{"compound": "dimerized Si(100) (2×1) carrying 6.8 Br atoms/nm² on former H sites of an adlayer of one H per dimer atom", "system": "recoil ejection of Br from the surface, bromine at the very top of the slab, attached through 1 Br–Si bond, recoiling perpendicularly outward, 0 K, 1.18 nm² cell", "method": "r2SCAN", "remark": "on a coarse k-mesh that may miss the band edges", "calculated slab Eg before the momentum kick [eV]": 1.52}
{"compound": "rearranged form of amorphous Si3N4 with NH2 and NH", "system": "recoil ejection of Si from the surface, kick along the outward normal to the Si atom, which has 4 Si-N bonds to the surface and lies 3.29 Å below the highest atom, 1.16 nm² cell at 0 K", "method": "r2SCAN", "remark": "a learned potential made the glass; on a coarse k-mesh that may miss the band edges", "calculated slab Eg before the momentum kick [eV]": 4.21}
{"compound": "carborundum(0001) slab", "space_group": "P6₃mc", "system": "4H polytype, 20.1 Å slab, relaxed in the 1×1 cell, cut between atomic planes 1.89 Å apart, with Si outermost on one side and C on the other", "method": "r2SCAN", "remark": "may depend on the slab's thickness; on a k-mesh that may miss the band edges", "calculated band gap Eg of the slab (surface states included) [eV]": 0.00}